Calculated properties

crystal; case; theory; remark; result
m-HfO₂; Pd_{Hf}, net spin 1 μB at charge -1 and 0 μB at charge -2, in a metastable form at charge -2; DD-r2SCAN; "a lower electronic state was found; such barriers missed their lab check, and real ones can be far lower"; "classical capture barrier from the configuration-coordinate curves (electron capture at charge -1) 0.67 eV; Marcus capture barrier (electron capture at charge -1) 0.61 eV"
Si; Se_{Si}-Se_{Si} complex, net spin 1 μB at charge +1 and 0 μB at charge 0; r²SCAN; "depends on the cell's size; from an extrapolated curve; such barriers missed their lab check, and real ones can be far lower"; classical capture barrier from the configuration-coordinate curves (electron capture at charge +1) 0.33 eV
GaN; Hg_{Ga}, net spin 1 μB at charge 0 and 0 μB at charge -1; DD-r2SCAN; such barriers missed their lab check, and real ones can be far lower; "classical capture barrier from the configuration-coordinate curves (electron capture at charge 0) 1.90 eV; Marcus capture barrier (hole capture at charge -1) 0.15 eV"